DFT results

According to PBEsol, Fe2Co4Si3Ge in Pmm2 (+2% uniaxial strain along [001], other dimensions held) (remark: doubtful) has a strain energy of 4.527 meV atom⁻¹.
At the PET-OMAD-S (machine-learned potential) level, Sn7S2Se2Te3 in C2/m, No. 12 (-1.5% uniaxial strain along [100]) shows a strain energy of 1.436 meV atom⁻¹ and an applied uniaxial stress (σ > 0 for tension) of -1.084 GPa.
According to PBEsol, PtMn in P4/mmm, No. 123 (+2.25% uniaxial strain along [100]) has a strain energy of 5.101 meV atom⁻¹ and an applied uniaxial stress (σ > 0 for tension) of 5.209 GPa.
At the HSE06+D3 level, SnSc6Te10 in R-3m, No. 166 (+3% biaxial strain in the (0001) plane, other dimensions held) (remark: doubtful: two programs disagree under rVV10) shows a strain energy of 14.26 meV atom⁻¹.
At the MEAM (force field) level, Fe3Pd5 in P4/mmm, No. 123 (-2.4% uniaxial strain along [100], other dimensions held) shows a strain energy of 7.810 meV atom⁻¹ and an applied uniaxial stress (σ > 0 for tension) of -7.907 GPa.
According to r2SCAN, Hg5Se4Te in P3m1 (-1% uniaxial strain along [0001]) has a strain energy of 0.578 meV atom⁻¹ and an applied uniaxial stress (σ > 0 for tension) of -0.574 GPa.
At the PBEsol level, Ga4In3P5As2 in R3m (+3% biaxial strain in the (0001) plane) shows a strain energy of 17.82 meV atom⁻¹ and an average in-plane stress (tensile positive) of 4.010 GPa.
At the PET-OMat-S (machine-learned potential) level, Ga4Al3N3As4 in Imm2, No. 44 (+3% biaxial strain in the (010) plane, other dimensions held) shows a strain energy of 19.71 meV atom⁻¹ and an average in-plane stress (tensile positive) of 5.604 GPa.
At the MACE-MPA-0 (machine-learned potential) level, Zr3Ga4 in Immm (+1% biaxial strain in the (001) plane) shows a strain energy of 2.642 meV atom⁻¹ and an average in-plane stress (tensile positive) of 2.201 GPa.
According to PET-OMat-S (machine-learned potential), PtCu3 in Pmm2, No. 25 (-1% uniaxial strain along [010]) has a strain energy of 0.825 meV atom⁻¹ and an applied uniaxial stress (σ > 0 for tension) of -2.038 GPa.
According to EAM (force field), FeCo5Pd in R3m, No. 160 (-0.8% uniaxial strain along [11-20]) has a strain energy of 0.345 meV atom⁻¹ and an applied uniaxial stress (σ > 0 for tension) of -1.182 GPa.
According to PET-OMat-S (machine-learned potential), Au2CuSn4 in C2/m, No. 12 (+4.5% biaxial strain in the (010) plane, other dimensions held) has a strain energy of 34.20 meV atom⁻¹ and an average in-plane stress (tensile positive) of 4.402 GPa.
At the PBEsol level, Ti5Al in Cmmm (-0.8% biaxial strain in the (001) plane) shows a strain energy of 1.005 meV atom⁻¹ and an average in-plane stress (tensile positive) of -1.165 GPa.
At the PET-MAD-S 1.6+D3(BJ) (machine-learned potential) level, SnO in Pmn21, No. 31 (+4.5% shear strain between [100] and [001]) shows a strain energy of 3.470 meV atom⁻¹ and a shearing stress of 1.257 GPa.
According to r2SCAN+D3(BJ), C2H12Ga2N2 in P21/c, No. 14 (+2.25% shear strain between [001] and [010]) has a strain energy of 0.170 meV atom⁻¹ and a shearing stress of 0.222 GPa.
At the Stillinger-Weber (force field) level, CdZnS2 in P3m1, No. 156 (+2% biaxial strain in the (0001) plane, other dimensions held) shows a strain energy of 10.31 meV atom⁻¹ and an average in-plane stress (tensile positive) of 3.603 GPa.
At the PET-OMat-S (machine-learned potential) level, Ga7As6Sb in R3m, No. 160 (+1% biaxial strain in the (0001) plane) shows a strain energy of 2.011 meV atom⁻¹ and an average in-plane stress (tensile positive) of 1.267 GPa.
At the PET-OMat-S (machine-learned potential) level, LaCoNb2O7Br in P4/mmm, No. 123 (+0.75% biaxial strain in the (001) plane) shows a strain energy of 1.060 meV atom⁻¹ and an average in-plane stress (tensile positive) of 1.466 GPa.
At the HSE12 level, Au6In5Bi in R32 (+4.5% uniaxial strain along [1-100]) (remark: doubtful) shows a strain energy of 5.270 meV atom⁻¹.
At the optB88-vdW level, stannite Cu2ZnSiTe4 (+2.4% biaxial strain in the (001) plane) shows a strain energy of 5.822 meV atom⁻¹ and an average in-plane stress (tensile positive) of 1.306 GPa.
According to EAM (force field), Mg5Zr4 in I4/mmm, No. 139 (+2% biaxial strain in the (110) plane, other dimensions held) has a strain energy of 9.051 meV atom⁻¹ and an average in-plane stress (tensile positive) of 3.080 GPa.
At the PET-OMat-S (machine-learned potential) level, MoP2 in C2/m, No. 12 (+2.4% uniaxial strain along [001]) shows a strain energy of 7.021 meV atom⁻¹ and an applied uniaxial stress (σ > 0 for tension) of 6.291 GPa.
According to MACE-MPA-0 (machine-learned potential), YPd5Al4 in P4/mmm (+1.5% uniaxial strain along [100]) has a strain energy of 0.640 meV atom⁻¹ and an applied uniaxial stress (σ > 0 for tension) of 0.873 GPa.
At the GFN1-xTB (tight binding) level, ZrSe3 in P21/m, No. 11 (+1% biaxial strain in the (001) plane) shows a strain energy of 1.591 meV atom⁻¹ and an average in-plane stress (tensile positive) of 1.162 GPa.
According to LDA, Cd2ZnS2Te in P3m1 (-1.5% uniaxial strain along [1-100]) has a strain energy of 0.777 meV atom⁻¹ and an applied uniaxial stress (σ > 0 for tension) of -0.727 GPa.
According to PET-MAD-S 1.6 (machine-learned potential), Sr2Pt4Ga3Al in P-4m2 (+1% uniaxial strain along [001]) has a strain energy of 0.183 meV atom⁻¹ and an applied uniaxial stress (σ > 0 for tension) of 0.287 GPa.
According to PET-MAD-S 1.6 (machine-learned potential), Ti4Ru6Bi2SbAs in Cm, No. 8 (-3% biaxial strain in the (001) plane) has a strain energy of 29.65 meV atom⁻¹ and an average in-plane stress (tensile positive) of -9.657 GPa.
At the LDA level, hexagonal Ge2Bi2Te5 in P-3m1, No. 164 (-2.4% biaxial strain in the (0001) plane, other dimensions held) shows a strain energy of 12.78 meV atom⁻¹ and an average in-plane stress (tensile positive) of -3.038 GPa.
At the MACE-MPA-0 (machine-learned potential) level, AgZn5 in Cmmm, No. 65 (-1.5% uniaxial strain along [010]) shows a strain energy of 0.622 meV atom⁻¹ and an applied uniaxial stress (σ > 0 for tension) of -0.849 GPa.
According to MACE-MPA-0 (machine-learned potential), Fe2Co2Pd3 in R3m, No. 160 (+1.6% biaxial strain in the (0001) plane) has a strain energy of 5.586 meV atom⁻¹ and an average in-plane stress (tensile positive) of 3.997 GPa.
At the MACE-MPA-0 (machine-learned potential) level, FeCoNi6 in Cmcm, No. 63 (-0.5% biaxial strain in the (010) plane) shows a strain energy of 0.516 meV atom⁻¹ and an average in-plane stress (tensile positive) of -1.517 GPa.
At the MACE-MPA-0 (machine-learned potential) level, LuCoGa5 in P4/mmm, No. 123 (+1.6% uniaxial strain along [110]) shows a strain energy of 1.547 meV atom⁻¹ and an applied uniaxial stress (σ > 0 for tension) of 1.817 GPa.